First-principles data

AuNi2Sn in Fm-3m, (110) facet, 4.3 Å film by PBEsol (remark: doubtful) -> electronic density of states near the Fermi level (within about 0.2 eV) 0.635 states/eV per atom
tetragonal FeZr2, (101) facet, 6.3 Å film by r2SCAN -> electronic density of states near the Fermi level (within about 0.2 eV) 1.206 states/eV per atom